Simulation summary

Task: estimate the AM05 result for VPt4 (space group I4/m).
Answer: D(E) averaged from about 0.2 eV below to about 0.2 eV above EF 1.222 states/eV per atom

Task: estimate the DFT-HSE06 result for rhombohedral Sc4IrCu2Zn intermetallic (space group R-3m, rhombohedral).
Answer: D(E) averaged from about 0.2 eV below to about 0.2 eV above EF 0.530 states/eV per atom

Task: estimate the DFT-r2SCAN result for the (11-20) surface of trigonal tungsten aluminum nitride (WAlN2) (space group P3m1, trigonal) (7.5 Å thick).
Answer: D(E) averaged from about 0.2 eV below to about 0.2 eV above EF 0.171 states/eV per atom

Task: estimate the DFT-HSE06 result for the (100) monoclinic Sc5NO5 surface (space group C2/m, monoclinic) (4.7 Å thick).
Answer: D(E) averaged from about 0.2 eV below to about 0.2 eV above EF 0.263 states/eV per atom

Task: estimate the HSEsol result for the (110) surface of monoclinic tin telluride (Sn5Te6) (space group C2/m, monoclinic) (18.6 Å thick).
Answer: D(E) averaged from about 0.2 eV below to about 0.2 eV above EF 0.449 states/eV per atom

Task: estimate the DFT (LDA) result for the (001) surface of orthorhombic gold silicide (Au4Si) (space group C222_1, orthorhombic) (7.8 Å thick).
Answer: D(E) averaged from about 0.2 eV below to about 0.2 eV above EF 0.355 states/eV per atom

Task: estimate the rev-vdW-DF2 result for the (100) surface of tetragonal Ti2Nb5Mo intermetallic (space group I4/mmm, tetragonal) (9.1 Å thick).
Answer: D(E) averaged from about 0.2 eV below to about 0.2 eV above EF 1.419 states/eV per atom

Q: What does DFT-HSE06 give for the (110) surface of Zr8Sn (space group I4/mmm) (20.4 Å film)?
A: The D(E) averaged from about 0.2 eV below to about 0.2 eV above EF is 1.124 states/eV per atom.

Task: estimate the BEEF-vdW result for the (010) monoclinic ordered Ta0.5Nb0.5NiAl2 surface (space group Cm, monoclinic) (9.4 Å thick).
Answer: D(E) averaged from about 0.2 eV below to about 0.2 eV above EF 0.749 states/eV per atom

Task: estimate the DFT-HSE06 result for a thin film exposing the (100) face of Au3CuIn intermetallic (≈8-Å-thick layer with the outermost In substituted by Ga, indices in the ordered crystal's lattice basis).
Answer: D(E) averaged from about 0.2 eV below to about 0.2 eV above EF 0.264 states/eV per atom

Task: estimate the vdW-DF3-opt1 result for a thin film exposing the (010) face of tungsten boride (W4B3) (~8 Å thick, outermost W replaced by Mo).
Answer: D(E) averaged from about 0.2 eV below to about 0.2 eV above EF 0.611 states/eV per atom

Q: What does HSEsol give for cubic YScPt2 intermetallic (space group Fm-3m, cubic)?
A: The D(E) averaged from about 0.2 eV below to about 0.2 eV above EF is 0.464 states/eV per atom and the avg. Fermi velocity vF is 9.108 10⁵ m/s.

Task: estimate the DFT-r2SCAN result for hexagonal magnesium nickel indium germanide (Mg3NiIn3Ge2) (space group P-62m, hexagonal).
Answer: D(E) averaged from about 0.2 eV below to about 0.2 eV above EF 0.213 states/eV per atom

Q: What does DFT-PBEsol give for the (110) surface of V2AuS4 (space group Imm2) (15.3 Å film)?
A: The D(E) averaged from about 0.2 eV below to about 0.2 eV above EF is 0.344 states/eV per atom.

Task: estimate the DFT-HSE06 result for a thin film exposing the (001) face of Ni3GeSi2 (t_film ≈ 8 Å, surface ∥ parent {101}_tet, Co replacing the outermost Ni).
Answer: D(E) averaged from about 0.2 eV below to about 0.2 eV above EF 0.313 states/eV per atom, spin polarization around the Fermi energy 10.11 % and largest on-site spin moment 1.766 μ_B

Task: estimate the DFT-PBEsol result for the (100) surface of tetragonal TaRhCoZn intermetallic (space group I-4m2, tetragonal) (6.0 Å thick).
Answer: D(E) averaged from about 0.2 eV below to about 0.2 eV above EF 0.979 states/eV per atom

Task: estimate the DFT-r2SCAN result for the (110) surface of tetragonal Ag5Cu intermetallic (space group P4/mmm, tetragonal) (4.0 Å thick) (remark: doubtful).
Answer: D(E) averaged from about 0.2 eV below to about 0.2 eV above EF 0.285 states/eV per atom

Task: estimate the DFT-r2SCAN result for the (100) surface of tetragonal CaMgAg5 intermetallic (space group I-4m2, tetragonal) (7.1 Å thick) (remark: doubtful).
Answer: D(E) averaged from about 0.2 eV below to about 0.2 eV above EF 0.284 states/eV per atom

Task: estimate the DFT-PBEsol result for the (100) surface of monoclinic Nb4Ru5Co intermetallic (space group C2/m, monoclinic) (13.3 Å thick).
Answer: D(E) averaged from about 0.2 eV below to about 0.2 eV above EF 0.706 states/eV per atom

Q: What does rev-vdW-DF2 give for the (110) MnP-type palladium monosilicide surface (space group Pnma, orthorhombic) (4.4 Å thick) (remark: doubtful)?
A: The D(E) averaged from about 0.2 eV below to about 0.2 eV above EF is 0.405 states/eV per atom.

Q: What does mBEEF give for cubic CaZn intermetallic (space group Pm-3m, cubic)?
A: The D(E) averaged from about 0.2 eV below to about 0.2 eV above EF is 0.646 states/eV per atom and the avg. Fermi velocity vF is 6.772 10⁵ m/s.

Q: What does DFT-HSE06 give for a (010) film of MnB4 (about 11 Å thick, with Al for the outermost B)?
A: The D(E) averaged from about 0.2 eV below to about 0.2 eV above EF is 0.122 states/eV per atom, the spin polarization around the Fermi energy is -46.69 % and the largest on-site spin moment is 0.999 μ_B.

Task: estimate the v2-sregTM result for rhombohedral scandium indium oxide (ScInO) (space group R-3m, rhombohedral).
Answer: D(E) averaged from about 0.2 eV below to about 0.2 eV above EF 0.343 states/eV per atom

Q: What does DFT-r2SCAN give for a (100) film of Sr2NiO3Cl (about 8 Å thick, with Co for the outermost Ni)?
A: The D(E) averaged from about 0.2 eV below to about 0.2 eV above EF is 0.123 states/eV per atom, the spin polarization around the Fermi energy is -33.32 % and the largest on-site spin moment is 2.905 μ_B.